HSE06 predicts that IrRh2Te3S6 (space group C2/m) (remark: doubtful: the cell and its end members may not have kept one structure) has a formation energy referenced to the R-3m phases of RhTeS2 and IrTeS2 of 0.210 meV/atom.